{"formula": "Ti2ReB2", "sg": "P4/mbm, tetragonal", "xc": "PBEsol", "resistivity at 300 K of a square wire 8 nm wide [μΩ cm]": 16.5}
{"formula": "Ni2Ga2Ge", "sg": "P-3m1, trigonal", "xc": "PBEsol", "resistivity at 300 K of a square wire 8 nm wide [μΩ cm]": 23.8}
{"formula": "CaYPo2", "sg": "R-3m", "xc": "PBEsol", "resistivity at 300 K of a square wire 8 nm wide [μΩ cm]": 75.1}
{"formula": "AcRu2Ge2", "sg": "I4/mmm, tetragonal", "xc": "PBEsol", "resistivity at 300 K of a square wire 8 nm wide [μΩ cm]": 19.1}
{"formula": "IrBe2", "sg": "I4/mmm, tetragonal", "xc": "PBEsol", "resistivity at 300 K of a square wire 8 nm wide [μΩ cm]": 18.9}
{"formula": "NaYbIn4", "sg": "P-6m2, hexagonal", "xc": "PBEsol", "resistivity at 300 K of a square wire 8 nm wide [μΩ cm]": 36.8}
{"formula": "LiPt2Zn", "sg": "P4/mmm, tetragonal", "xc": "PBEsol", "resistivity at 300 K of a square wire 8 nm wide [μΩ cm]": 18.1}
{"formula": "LiIrSi4", "sg": "I4/mcm", "xc": "PBEsol", "resistivity at 300 K of a square wire 8 nm wide [μΩ cm]": 23.5}
{"formula": "Pt2CuAg", "sg": "P-3m1, trigonal", "xc": "PBEsol", "resistivity at 300 K of a square wire 8 nm wide [μΩ cm]": 9.0}
{"formula": "ThAuGe", "sg": "P3m1, trigonal", "xc": "PBEsol", "resistivity at 300 K of a square wire 8 nm wide [μΩ cm]": 69.5}
{"formula": "LaScGeH", "sg": "I4/mmm, tetragonal", "xc": "PBEsol", "resistivity at 300 K of a square wire 8 nm wide [μΩ cm]": 53.8}
{"formula": "TiMoH4", "sg": "P4/mmm, tetragonal", "xc": "PBEsol", "resistivity at 300 K of a square wire 8 nm wide [μΩ cm]": 22.2, "product of density and phonon-limited resistivity at 300 K [μΩ cm g/cm³]": 110.6}
{"formula": "AcAlGe2", "sg": "P-3m1, trigonal", "xc": "PBEsol", "resistivity at 300 K of a square wire 8 nm wide [μΩ cm]": 55.8}
{"formula": "ZrTa2C2", "sg": "R-3m, rhombohedral", "xc": "PBEsol", "resistivity at 300 K of a square wire 8 nm wide [μΩ cm]": 40.5}
{"formula": "ZrOsP", "sg": "P-62m, hexagonal", "xc": "PBEsol", "resistivity at 300 K of a square wire 8 nm wide [μΩ cm]": 80.2}
{"formula": "LuSbTe", "sg": "P4/nmm, tetragonal", "xc": "PBEsol", "resistivity at 300 K of a square wire 8 nm wide [μΩ cm]": 46.9}
{"formula": "ZrBeSi", "sg": "P6_3/mmc, hexagonal", "xc": "PBEsol", "resistivity at 300 K of a square wire 8 nm wide [μΩ cm]": 55.4}
{"formula": "SrNiPt2Al2", "sg": "Cmmm, orthorhombic", "xc": "PBEsol", "resistivity at 300 K of a square wire 8 nm wide [μΩ cm]": 8.2}
{"formula": "YbPb", "sg": "P4/mmm, tetragonal", "xc": "PBEsol", "resistivity at 300 K of a square wire 8 nm wide [μΩ cm]": 17.5}
{"formula": "YPdGa2", "sg": "Cmcm", "xc": "PBEsol", "resistivity at 300 K of a square wire 8 nm wide [μΩ cm]": 38.7}
{"formula": "YbGaAl", "sg": "P-3m1, trigonal", "xc": "PBEsol", "resistivity at 300 K of a square wire 8 nm wide [μΩ cm]": 32.6}
{"formula": "Ac3InN", "sg": "Pm-3m", "xc": "PBEsol", "resistivity at 300 K of a square wire 8 nm wide [μΩ cm]": 51.0}
{"formula": "LiSr2NiN2", "sg": "Pmmm, orthorhombic", "xc": "PBEsol", "resistivity at 300 K of a square wire 8 nm wide [μΩ cm]": 3.5}
{"formula": "RaSi", "sg": "Cmcm, orthorhombic", "xc": "PBEsol", "resistivity at 300 K of a square wire 8 nm wide [μΩ cm]": 34.5}
{"formula": "LiMg3In2", "sg": "P4/mmm, tetragonal", "xc": "PBEsol", "resistivity at 300 K of a square wire 8 nm wide [μΩ cm]": 13.0}
{"formula": "Zr2Be3Si", "sg": "P-6m2, hexagonal", "xc": "PBEsol", "resistivity at 300 K of a square wire 8 nm wide [μΩ cm]": 24.8}
{"formula": "Ca2MgAl3", "sg": "R-3m, rhombohedral", "xc": "PBEsol", "resistivity at 300 K of a square wire 8 nm wide [μΩ cm]": 20.7}
{"formula": "MgRh2Tl", "sg": "Fm-3m, cubic", "xc": "PBEsol", "resistivity at 300 K of a square wire 8 nm wide [μΩ cm]": 24.2}
{"formula": "LiPtH2", "sg": "P4/mmm", "xc": "PBEsol", "resistivity at 300 K of a square wire 8 nm wide [μΩ cm]": 8.3}
{"formula": "SrNiBN", "sg": "P4/nmm, tetragonal", "xc": "PBEsol", "resistivity at 300 K of a square wire 8 nm wide [μΩ cm]": 153.3}
{"formula": "Lu3Ru3GeAs2", "sg": "P-62m, hexagonal", "xc": "PBEsol", "resistivity at 300 K of a square wire 8 nm wide [μΩ cm]": 6.7}
{"formula": "SrCoSi", "sg": "P4/nmm, tetragonal", "xc": "PBEsol", "resistivity at 300 K of a square wire 8 nm wide [μΩ cm]": 29.2}